Computed values

compound	space group	case	functional	bulk modulus B [GPa]	experiment
CoB (cobalt monoboride)	Pm-3m, cubic	-	DFT (PBEsol)	350	-
PtCuAl	Imm2, orthorhombic	-	PET-OMAD-S (machine-learned potential)	173	-
hcp Sc	P63/mmc	-	DFT (PBEsol)	58	bulk modulus 56.6 GPa (α, close-packed hexagonal, 300 K)
Na (elemental sodium)	P63/mmc, hexagonal	-	DFT (PBEsol)	9	Na (bcc, Im-3m): bulk modulus 6.815 GPa
B1 strontium monoselenide	-	-	DFT (PBEsol)	46	bulk modulus 45 GPa
TiHfCAs	P3m1	-	PET-MAD-S 1.6 (machine-learned potential)	147	-
VMoCSi	P3m1, trigonal	-	DFT (PBEsol)	243	-
HfTaNb2N4	P-6m2	-	PET-MAD-S 1.6 (machine-learned potential)	248	-
ordered Al0.25Ga0.75P	P-43m, cubic	-	PET-OMAD-S (machine-learned potential)	79	-
half-Heusler MgNiBi	-	-	DFT (PBEsol)	76	-
K4Br3Cl	Pm-3m	-	DFT (PBEsol)	16	-
rock-salt CsCl	Fm-3m	-	DFT (PBEsol)	15	CsCl (CsCl structure, Pm-3m): bulk modulus 18.27 GPa (298 K, from single-crystal elastic constants)
Ti3CdC	Pm-3m, cubic	-	r2SCAN meta-GGA	155	-
rutile germanium oxide	-	initial structure: rutile	DFT (PBEsol)	229	bulk modulus 258 GPa (rutile, K' assumed 7)
hexagonal close-packed zinc metal	-	-	DFT (PBEsol)	75	bulk modulus 59.8 GPa (hcp, isothermal)
CaRh2P2	I4/mmm, tetragonal	-	PET-OMAD-S (machine-learned potential)	140	-